Calculated properties

amorphous In-Zn-O with In:Zn = 5:1, O atom (neighbours Zn at 1.99 Å (which has 4 O), In at 2.17 Å (6 O), In at 2.22 Å (5 O), In at 2.23 Å (6 O)), quenched, defect-free, sample ID 3, 1 eV broadening applied, energy calibrant: measured ZnO peak
functional: r²SCAN with a full core hole
remark: not checked against measurements; a learned potential made the glass
O K-edge XAS peak cross-section (1st of 3 peaks): 1.02 Mb
maximum cross-section σ_max of O K-edge absorption peak 2 of 3: 0.72 Mb
O K-edge absorption cross section at the 3rd of 3 peaks: 0.76 Mb

amorphous Ga-Zn oxide (Ga:Zn = 2:1), O atom (of a hydroxyl; neighbours Ga at 1.89 Å (which has 5 O), Zn at 1.95 Å (4 O); H at 0.968 Å; 0.97 Å from the defect) at interstitial H (charge +1; as a hydroxyl; nearest metals Zn at 2.4 Å, Ga at 2.4 Å, Ga at 2.6 Å, Zn at 2.6 Å and Ga at 2.8 Å), 1 eV broadening, energy scale calibrated to ZnO's measured peak
functional: r²SCAN with half a core hole
remark: not checked against measurements; a learned potential made the glass; includes a lasting rearrangement of the glass
O K-edge XAS peak cross-section (1st of 2 peaks): 1.66 Mb
maximum cross-section σ_max of O K-edge absorption peak 2 of 2: 0.77 Mb

amorphous phase of InGaZnO4 (270 K/ps quench), O atom (neighbours Zn at 1.94 Å (which has 4 O), Ga at 1.95 Å (5 O), In at 2.15 Å (6 O), In at 2.24 Å (6 O)), quenched, defect-free, sample ID 3, 1 eV broadening applied, energy calibrant: measured ZnO peak
functional: r²SCAN with half a core hole
remark: not checked against measurements; a learned potential made the glass
O K-edge XAS peak cross-section (1st of 3 peaks): 0.85 Mb
maximum cross-section σ_max of O K-edge absorption peak 2 of 3: 1.05 Mb
O K-edge absorption cross section at the 3rd of 3 peaks: 0.91 Mb

a-In–Ga–Zn–O with cation ratio In:Ga:Zn = 2:1:3, O atom (neighbours Zn at 2.03 Å (which has 4 O), In at 2.10 Å (5 O), Zn at 2.17 Å (5 O), In at 2.17 Å (6 O); 3.36 Å from the defect) at an O vacancy (charge 0; the missing O was bonded to 2 In and 2 Zn; nearest metals Zn at 1.4 Å, In at 1.8 Å, Zn at 1.9 Å, In at 2.5 Å and In at 3.5 Å), broadening of 1 eV, energy axis shifted so the ZnO peak matches experiment
functional: r²SCAN with a full core hole
remark: not checked against measurements; a learned potential made the glass
O K-edge XAS peak cross-section (1st of 2 peaks): 0.93 Mb
maximum cross-section σ_max of O K-edge absorption peak 2 of 2: 0.70 Mb

amorphous Ga-Zn-O with Ga:Zn = 5:1, O atom (of a hydroxyl; neighbours Ga at 1.92 Å (which has 5 O), Ga at 1.95 Å (4 O); H at 0.989 Å; 0.99 Å from the defect) at interstitial H (charge +1; as a hydroxyl; nearest metals Ga at 2.4 Å, Ga at 2.4 Å, Ga at 2.4 Å, Ga at 2.5 Å and Ga at 2.9 Å), broadening of 1 eV, energy axis shifted so the ZnO peak matches experiment
functional: r²SCAN with half a core hole
remark: not checked against measurements; a learned potential made the glass
O K-edge XAS peak cross-section (1st of 2 peaks): 0.68 Mb
maximum cross-section σ_max of O K-edge absorption peak 2 of 2: 1.79 Mb

amorphous In-Ga-O with In:Ga = 1:2, O atom (of a hydroxyl; neighbours Ga at 1.92 Å (which has 5 O), In at 2.10 Å (5 O); H at 0.971 Å; 0.97 Å from the defect) at interstitial H (charge +1; as a hydroxyl; nearest metals Ga at 2.4 Å, In at 2.6 Å, Ga at 3.1 Å, Ga at 3.2 Å and In at 3.2 Å), broadening of 1 eV, energy axis shifted so the ZnO peak matches experiment
functional: r²SCAN with half a core hole
remark: not checked against measurements; a learned potential made the glass; includes a lasting rearrangement of the glass
O K-edge XAS peak cross-section (1st of 2 peaks): 1.58 Mb
maximum cross-section σ_max of O K-edge absorption peak 2 of 2: 0.46 Mb

amorphous In-Ga-Zn oxide (In:Ga:Zn = 1:4:1), O atom (neighbours Ga at 1.81 Å (which has 4 O), Ga at 1.92 Å (6 O), Ga at 1.94 Å (5 O)), defect-free, quenched sample 4, 1 eV broadening, energy scale calibrated to ZnO's measured peak
functional: LAK with a full core hole on r²SCAN geometries
remark: not checked against measurements; a learned potential made the glass
O K-edge XAS peak cross-section (1st of 2 peaks): 1.47 Mb
maximum cross-section σ_max of O K-edge absorption peak 2 of 2: 0.62 Mb

amorphous In-Zn-O with In:Zn = 2:1, O atom (neighbours Zn at 1.98 Å (which has 3 O), Zn at 2.09 Å (5 O), In at 2.20 Å (6 O), In at 2.23 Å (5 O); 2.45 Å from the defect) at an O vacancy (charge 0; the missing O was bonded to 3 In and 1 Zn; nearest metals In at 1.7 Å, Zn at 1.8 Å, In at 2.2 Å, In at 3.0 Å and In at 3.3 Å), broadening of 1 eV, energy axis shifted so the ZnO peak matches experiment
functional: r²SCAN with half a core hole
remark: not checked against measurements; a learned potential made the glass; it may ionize in a larger cell
O K-edge XAS peak cross-section (1st of 2 peaks): 0.97 Mb
maximum cross-section σ_max of O K-edge absorption peak 2 of 2: 1.00 Mb

amorphous In-Ga oxide (In:Ga = 1:1), O atom (neighbours Ga at 1.98 Å (which has 5 O), In at 2.03 Å (4 O), In at 2.16 Å (5 O); 2.78 Å from the defect) at an O vacancy (charge +2; the missing O was bonded to 1 In and 2 Ga; nearest metals In at 2.4 Å, Ga at 2.9 Å, In at 3.3 Å, Ga at 3.4 Å and Ga at 3.5 Å), 1 eV broadening, energy scale calibrated to ZnO's measured peak
functional: r²SCAN with a full core hole
remark: not checked against measurements; a learned potential made the glass; includes a lasting rearrangement of the glass
O K-edge XAS peak cross-section (1st of 2 peaks): 0.82 Mb
maximum cross-section σ_max of O K-edge absorption peak 2 of 2: 0.58 Mb

a-In–Ga–Zn–O with cation ratio In:Ga:Zn = 2:3:1, O atom (neighbours Ga at 1.87 Å (which has 6 O), In at 2.08 Å (6 O), In at 2.12 Å (5 O); 3.84 Å from the defect) at an O vacancy (charge +2; the missing O was bonded to 2 In and 2 Zn; nearest metals In at 1.8 Å, Zn at 2.0 Å, Zn at 2.3 Å, In at 3.0 Å and Ga at 3.3 Å), broadening of 1 eV, energy axis shifted so the ZnO peak matches experiment
functional: LAK with a full core hole on r²SCAN geometries
remark: not checked against measurements; a learned potential made the glass
O K-edge XAS peak cross-section (1st of 3 peaks): 0.83 Mb
maximum cross-section σ_max of O K-edge absorption peak 2 of 3: 0.94 Mb
O K-edge absorption cross section at the 3rd of 3 peaks: 0.39 Mb

amorphous Ga-Zn-O with Ga:Zn = 1:1, O atom (neighbours Ga at 1.88 Å (which has 4 O), Ga at 1.88 Å (4 O), Ga at 1.97 Å (5 O)), quenched, defect-free, sample ID 5, 1 eV broadening applied, energy calibrant: measured ZnO peak
functional: r²SCAN with half a core hole
remark: not checked against measurements; a learned potential made the glass
O K-edge XAS peak cross-section (1st of 2 peaks): 1.51 Mb
maximum cross-section σ_max of O K-edge absorption peak 2 of 2: 0.47 Mb